First-principles data

| Compound | Space group | System | Method | Remark | Work function [eV] |
|---|---|---|---|---|---|
| BaZn | Pm-3m | (1 1 0) slab, film thickness 11.3 Å | DFT (PBEsol) | - | 2.54 |
| Hf2ZrCoCu2Al3 | Amm2 | (0 1 0) slab, film thickness 5.6 Å | HSE12s | - | 3.36 |
| Pt2ZnSi2 | C2/m | (1 1 0) slab, film thickness 4.1 Å | hybrid DFT (HSE06) | - | 4.68 |
| YSc2Ni3 | - | (110) film, around 9 Å in thickness | HISS | - | 3.31 |
| BaPdGeSi2 | I4mm | (1 0 0) slab, film thickness 4.4 Å | DFT (PBEsol) | - | 3.63 |
| Cs2WBr6 | Fm-3m | (111) surface, 6.1 Å film | optB88-vdW | - | 4.16 |
| V11Ru | Immm | (001) surface, 12.5 Å film | r2SCAN+SOC | - | 4.86 |
| ZrTiSi | - | (001) film, thickness t ≈ 7 Å (ordered-cell indices), Nb substitution at the outermost Zr sites | hybrid DFT (HSE06) | - | 4.09 |
| GdCo2B2C | I4/mmm | (1 0 0) slab, film thickness 3.5 Å | DFT (PBEsol) | - | 4.13 |
| RhPt5Pd4 | P4/mmm | (1 1 0) slab, film thickness 7.8 Å | N12 | - | 5.03 |
| Ra2LaOsO6 | Fm-3m | (110) surface, 9.1 Å film | DFT (r2SCAN) | not the ground state | 3.13 |
| TaNiSi | Pnma | (1 0 0) slab, film thickness 12.3 Å | DFT (PBEsol) | - | 4.91 |
| ScV2Ga4 | I4/mmm | (101) surface, 8.0 Å film | DFT-LDA | - | 4.89 |
| Pt2ZnGe2 | P-3m1 | (10-10) slab, film thickness 11.2 Å | DFT-LDA | - | 5.06 |
| BaPdGe2 | R-3m | (11-20) slab, film thickness 6.4 Å | HSE03+SOC | - | 3.30 |
| half-Heusler ZrNiBi | - | (1 1 0) slab, film thickness 11.0 Å | DFT-LDA | - | 4.28 |
| Ti5Rh4Pt | P4/mmm | (1 0 1) slab, film thickness 11.4 Å | r2SCAN+SOC | - | 3.96 |
| RuCuAl3 | I4mm | (110) surface, 4.4 Å film | MVS | - | 4.57 |
| Cu2HgSiS4 | I-42m | (100) surface, 8.1 Å film | DFT (r2SCAN) | - | 6.10 |
| ScHfZnIn | P4mm | (1 1 0) slab, film thickness 8.9 Å | DFT (PBEsol) | - | 3.81 |
| ScZr2Zn6 | - | (10-10) film, thickness ≈ 13 Å, indexed as {11-20} in the underlying hexagonal cell, In substituted for the outermost Zn | DFT (PBEsol) | - | 4.46 |
| CaNi3Sb2 | C2/m | (1 0 0) slab, film thickness 7.1 Å | TASK | - | 3.67 |
| SrAu2Ge2 | P4/nmm | (1 1 0) slab, film thickness 8.9 Å | r2SCAN+SOC | - | 3.94 |
| Sc2MnGe2 | P4/mbm | (1 0 0) slab, film thickness 9.8 Å | DFT (PBEsol) | not the ground state | 3.53 |
| Ta2Te3 | - | Cl_Te center (site 2 of 3) in a sheet, 1-in-18 replacement | v2-sregTM | - | 4.74 |
| PtPdTe2Se2 | Pc | (0 1 0) slab, film thickness 13.0 Å | DFT (r2SCAN) | - | 4.53 |
| Nb3WMo2 | Cmmm | (1 0 0) slab, film thickness 4.5 Å | hybrid DFT (HSE06) | doubtful: the cells may differ in a second way, such as a distortion that only some of them made, so their differences needn't come from the stated change | 4.40 |
| Ti2TaGe2 | P4/mbm | (100) surface, 13.5 Å film | SCAN+rVV10 | - | 4.29 |
| Ru3Ir2NiAl2 | P4/mmm | (110) surface, 5.8 Å film | optB88-vdW | - | 4.91 |
| LaAl2C2 | P-3m1 | (10-11) slab, film thickness 5.5 Å | DFT (r2SCAN) | - | 2.12 |
| Co7Cu | Imm2 | (1 0 0) slab, film thickness 4.9 Å | DFT (r2SCAN) | - | 4.50 |
| Sr2AgAl | P21/m | (0 1 0) slab, film thickness 9.3 Å | DFT (r2SCAN) | - | 2.82 |